Simulation summary

HSE06 hybrid DFT run on Hf1 O2 in Pca2_1, Zr_Hf–Si_Hf complex, charge -1, spin 1/2, about C1 symmetry, nucleus: O with 3 Hf at 2.08 to 2.14 Å, 2.61 Å from the atom with the most spin (remark: the electron may be partly the host's own) finished: ¹⁷O Fermi contact term = -48.5 MHz, anisotropic part b of the ¹⁷O hyperfine interaction (A∥ = a_iso + 2b) = -5.05 MHz, ¹⁷O C_Q = -1.26 MHz, asymmetry of the EFG tensor = 0.56, N↑ − N↓ in the atom's Voronoi cell = 0.051 electrons, integrated s spin density inside the atomic PAW sphere = 0.005 electrons